Computed values

compound; method; remark; result
VN(100)/Ta2B(001); r2SCAN+rVV10; -; "interfacial work of separation 4.17 J/m2; shortest film–substrate distance 2.10 Å; contact potential difference Φ(VN) − Φ(Ta2B) -1.23 eV"
NiBr2(0001)/BaF2(111); r2SCAN+rVV10; -; "interfacial work of separation 0.210 J/m2; shortest film–substrate distance 3.17 Å; interfacial dipole energy 0.0961 eV"
CaO(100)/SrH2(100); r2SCAN+rVV10; -; "interfacial work of separation 0.654 J/m2; shortest film–substrate distance 2.22 Å; interfacial dipole energy -1.09 eV"
Ima2 Ca2Ga2O5(010) on C2/c Nb2O5(100); r2SCAN+rVV10; -; "interfacial work of separation 1.63 J/m2; shortest film–substrate distance 1.90 Å; interfacial dipole energy -1.04 eV"
F-43m CdSe(110) on I4/mmm Ba2ZrO4(110), fit 3; r2SCAN+rVV10; -; "interfacial work of separation 0.646 J/m2; shortest film–substrate distance 2.19 Å; interfacial dipole energy 1.37 eV"
SiO2(101) [I-42d] grown on GaF3(0001), lattice match 3; r2SCAN+rVV10 with HSE06 band edges; -; "valence band offset Ev(SiO2) − Ev(GaF3) 1.61 eV; conduction band offset Ec(SiO2) − Ec(GaF3) 1.68 eV"
cubic ZnS(110) grown on AgCl(110), lattice match 3; r2SCAN+rVV10 with HSE06 band edges; -; "valence band offset Ev(ZnS) − Ev(AgCl) -0.0693 eV; conduction band offset Ec(ZnS) − Ec(AgCl) 0.976 eV"
NiSb(10-10)/AlP(110), lattice match 4; r2SCAN+rVV10; this method failed a lab check: work of separation; interfacial work of separation 0.847 J/m2
P63/mmc Sr(10-10) on P63mc GaN(10-10); r2SCAN+rVV10 with HSE06 band edges; this method failed a lab check: a barrier's change between two metals on one substrate; "n-SBH 1.14 eV; p-SBH 2.06 eV"
tetragonal ZrO2(100)/GeS(001); r2SCAN+rVV10; -; "interfacial work of separation 1.04 J/m2; shortest film–substrate distance 1.87 Å; interfacial dipole energy -0.597 eV"
F-43m ScPtSb(110) on Pm-3m SrTiO3(110); r2SCAN+rVV10 with HSE06 band edges; -; "valence band offset Ev(ScPtSb) − Ev(SrTiO3) 3.38 eV; conduction band offset Ec(ScPtSb) − Ec(SrTiO3) 0.820 eV"
TiN(100)/Li2AgSb(100); r2SCAN+rVV10; -; "shortest film–substrate distance 1.97 Å; interfacial dipole energy -0.298 eV"
Cmcm NaAlF4(010) on F-43m GaP(100); r2SCAN+rVV10 with HSE06 band edges; -; "valence band offset Ev(NaAlF4) − Ev(GaP) -5.47 eV; conduction band offset Ec(NaAlF4) − Ec(GaP) 1.61 eV"
Au(111)/rhombohedral Ga2O3(0001); r2SCAN+rVV10; this method failed a lab check: work of separation; interfacial work of separation 1.00 J/m2
TiS2(0001) with a RuB2(100) overlayer; r2SCAN+rVV10 with HSE06 band edges; this method failed a lab check: a barrier's change between two metals on one substrate; "n-SBH 0.231 eV; p-SBH 0.383 eV"
Cu3NbSe4(110) grown on cubic CdS(110); r2SCAN+rVV10 with HSE06 band edges; -; "valence band offset Ev(Cu3NbSe4) − Ev(CdS) 1.22 eV; conduction band offset Ec(Cu3NbSe4) − Ec(CdS) 1.26 eV"